First-principles data

r2SCAN meta-GGA gives substitutional P on the Si site at the Si-core 90° Shockley partial in the basal plane of SiC in #186 (4H polytype, Burgers vector 1/3⟨1-100⟩, line along ⟨11-20⟩, glide plane (0001), core structure: glide set, with the single-period reconstruction, one defect per 12.3 Å of line) a distance from P to its nearest atom (in the bulk, charge +1) of 1.82 Å and a Löwdin charge of P (in the bulk, charge +1) of 1.30 e.